a 4-atom Mg cluster on hydroxylated monoclinic HfO2(-111), with 2.3 terminal OH and 2.3 bridging OH per nm², lowest form found, unreacted with the surface | r2SCAN+rVV10 (remark: this method missed its lab check) | −E_form per atom of the adsorbed cluster, relative to isolated adatoms (positive = stable): 0.39 eV | single-atom removal energy, referenced to an isolated adatom on the surface: 0.60 eV | formation energy per atom relative to the bulk metal: 0.58 eV | per-atom atomization energy of the supported cluster, to free atoms and the bare surface: 1.24 eV | E_2 + E_2 − E_N (adsorbed clusters, N the total number of atoms): 0.15 eV
clean Si0.5Ge0.5(100)-p(2×2) surface with buckled dimers, one impact of a neutral 25 eV Ar atom, 0° incidence, targeted 0.1 Å from the center of the widest gap between the uppermost atoms, passing 0.51 Å from Ge at −2.9 Å and 1.52 Å from Ge at −4.3 Å relative to the top, 0 K slab | r2SCAN+rVV10 on r2SCAN geometries (remark: not checked against measurements; one trajectory, not a mean; too near zero to tell its sign) | energy of the relaxed post-impact slab and all outgoing species at rest, relative to the initial slab plus the isolated projectile: 0.05 eV
wurtzite AlN co-doped with Sr (4.17% of cation sites) and Zr (4.17% of cation sites), zero stress, one Al44Sr2Zr2N48 SQS supercell, coherent switching path through the planar layered-hexagonal structure | PBEsol (remark: not checked against measurements) | ferroelectric switching barrier: 199.6 meV per formula unit | energy of the polarization-reversed state with respect to the starting state, for a fixed dopant arrangement: 11.9 meV per formula unit | half of the polarisation reversal 2P_s along the c-axis: 126.9 μC cm⁻²
the reaction W(CH3)6* + O* → W(CH2)(CH3)5* + OH* on W(110) | r2SCAN+rVV10//rev-vdW-DF2 (remark: the same calculation in rev-vdW-DF2 missed its lab check) | activation barrier with respect to the separately adsorbed reactants: 1.21 eV
Ge(GeH3)(OH)F-GeH3 + HF reaction in water (Ge-Ge cleavage, Ge cluster model), associative pathway, 3 additional explicit waters, etchant concentration 1 mol/L | ωB97M-V/SMD//B3LYP-D4 (remark: this method missed its lab check; the change with temperature is unreliable; ωB97M-V's barriers for Ge and SiGe are far above those from measured etch rates) | free energy of activation ΔG_act (80 °C, max. rise from reactants or any prior minimum): 148.6 kJ mol⁻¹ | lg(k/s⁻¹) per bond from Eyring theory at 80 °C and c(etchant) = 1 mol/L: -9.1
bare Mo(110), band of the rock of CH3 bonded to O (2 modes per cell) at the reacting site before the step OMe* → H2C=O* + H* (earlier: OMe is adsorbed alone), 1.1 nm² cell | PBEsol (remark: not checked against measurements) | integrated IR absorption intensity per cell, polarised along the surface normal: 0.1 km/mol
diamond-cubic Ge (Fd-3m), In on Ge's site next to S on Ge's site, at the measured lattice, charge 0, spin 1/2, about C3v symmetry, nucleus: Ge with 4 Ge at 2.45 Å, 7.93 Å from the atom with the most spin, mean of 6 alike | DD-PBE0 on HSE06 geometries (remark: the cell is far too small for this state; sensitive to the k-mesh; the isotropic part lacks core polarization) | ⁷³Ge Fermi contact hyperfine interaction: -13.2 MHz | anisotropic ⁷³Ge hyperfine coupling constant b (A∥ = a + 2b): -0.24 MHz
outward hopping of H at the Si termination of ZrSi2(021), axes c < a < b, the most weakly bound atom of an adsorbed layer of 9.8 H atoms/nm² (6 per cell), with the others left on the surface, from its most stable site up to 2.58 Å deep to that on the surface, no tunneling | RPBE + harmonic transition-state theory on rescaled rev-vdW-DF2 geometries and vibrations (remark: not checked against measurements) | decimal logarithm of the rate constant k in reciprocal seconds at 200 °C: 11.1 | decimal logarithm of the rate constant k in reciprocal seconds at 300 °C: 11.5 | decimal logarithm of the rate constant k in reciprocal seconds at 400 °C: 11.7